Q: What does r2SCAN+rVV10 give for CaAs$_{2}$S$_{4}$ (P1, #1)?
A: The formation energy is -0.76 eV per atom.

Q: What does r2SCAN give for Sr$_{2}$IrB$_{10}$ (Pbam, #55)?
A: The permittivity at 633 nm (ε1) is 10 and the permittivity at 633 nm (ε2) is 9.3.

Task: estimate the r2SCAN result for alpha-LiBi.
Answer: interband ε2 (3 eV) 1.1 and interband ε2 (5 eV) 5.5

Q: What does r2SCAN+rVV10 give for Ca$_{2}$InGaTe$_{5}$ (Cmc2$_{1}$, #36)?
A: The mean electron effective mass is 0.73 electron masses.

Q: What does r2SCAN give for MgNi$_{2}$Ge (P6$_{3}$/mmc, #194)?
A: The elastic constant (C11) is 242 GPa, the elastic constant (C12) is 105 GPa, the elastic constant (C13) is 47.0 GPa, the elastic constant (C33) is 134 GPa and the elastic constant (C44) is 59.9 GPa.

Task: estimate the HSE06 result for C8H11Cl3CuN4O3 (P-1).
Answer: theoretical band gap 3.13 eV

Q: What does r2SCAN give for Ag$_{3}$ZnF$_{8}$ (Cm, #8)?
A: The nearest neighbours (Zn–F) is 1.90 Å and the nearest neighbours (Ag–F) is 2.01 Å.

Task: estimate the HSE06 result for Cs$_{2}$InVBr$_{6}$ (Fm$\bar{3}$m, #225).
Answer: sizes of the largest moments within atomic spheres (V) 1.89 μB